formula, space group, case, functional, result
FO2Sb, #9, CB electrons, r2SCAN+SOC, "S (900 K, doping 1e+18 cm⁻³) -546 μV/K; S (900 K, doping 1e+19 cm⁻³) -349 μV/K; S (900 K, doping 1e+20 cm⁻³) -166 μV/K"
BaH4Mg, #63, free holes, HSE06+SOC, "S (900 K, doping 1e+18 cm⁻³) 566 μV/K; S (900 K, doping 1e+19 cm⁻³) 370 μV/K; S (900 K, doping 1e+20 cm⁻³) 185 μV/K; S (900 K, doping 1e+21 cm⁻³) 64 μV/K"